LiMgLa<sub>2</sub>Ir<sub>2</sub>Si<sub>4</sub> [C222, no. 21]
functional: HSEsol
electronic density of states near the Fermi level (within about 0.2 eV): 0.483 states/eV per atom

Sn2CoNiLa [#129]
functional: PBEsol
electronic density of states near the Fermi level (within about 0.2 eV): 0.696 states/eV per atom
spin polarization near E<sub>F</sub>: 10.99 %
maximum site-projected spin moment: 0.596 μ_B

FeRu5Si4 [P4/mmm]
functional: mBEEF
remark: not the ground state; doubtful
electronic density of states near the Fermi level (within about 0.2 eV): 0.225 states/eV per atom

SmScP2 [R-3m]
functional: PBEsol+SOC
electronic density of states near the Fermi level (within about 0.2 eV): 2.446 states/eV per atom
maximum site-projected spin moment: 5.150 μ_B
magnitude of the largest atomic orbital magnetic moment: 2.145 μ_B

NiAu<sub>8</sub> [I4/mmm, no. 139], +2% [100] uniaxial strain, lateral dimensions fixed
functional: PBEsol
electronic density of states near the Fermi level (within about 0.2 eV): 0.400 states/eV per atom
strain energy per atom: 4.033 meV/atom
uniaxial stress σ (positive in tension): 3.845 GPa

Zr3Nb3Ge2Si [P-62m]
functional: r2SCAN
electronic density of states near the Fermi level (within about 0.2 eV): 0.615 states/eV per atom

CsVSb [P4/nmm, no. 129]
functional: LDA
electronic density of states near the Fermi level (within about 0.2 eV): 1.127 states/eV per atom
maximum site-projected spin moment: 0.000 μ_B

Ca<sub>4</sub>AgSnN<sub>2</sub> [Amm2, no. 38], +2.4% [001] uniaxial strain, lateral dimensions fixed
functional: r2SCAN
electronic density of states near the Fermi level (within about 0.2 eV): 0.254 states/eV per atom
strain energy per atom: 2.712 meV/atom
uniaxial stress σ (positive in tension): 1.744 GPa

PdO2F [C2221], +3% biaxial strain in the (010) plane, other dimensions held
functional: HSE06
electronic density of states near the Fermi level (within about 0.2 eV): 0.390 states/eV per atom

MoMn<sub>2</sub>Ga [Fm-3m, no. 225]
functional: WC
remark: doubtful
electronic density of states near the Fermi level (within about 0.2 eV): 1.096 states/eV per atom
Fermi velocity averaged over the Fermi surface: 1.959 10⁵ m/s
spin polarization near E<sub>F</sub>: -5.97 %
maximum site-projected spin moment: 2.731 μ_B

HfPdSb [P-62m, no. 189], under biaxial strain of +0.5% in the (0001) plane
functional: BLYP
electronic density of states near the Fermi level (within about 0.2 eV): 0.768 states/eV per atom

ScHfCoNi [F-43m, no. 216]
functional: PBEsol
electronic density of states near the Fermi level (within about 0.2 eV): 0.848 states/eV per atom
Fermi velocity averaged over the Fermi surface: 4.121 10⁵ m/s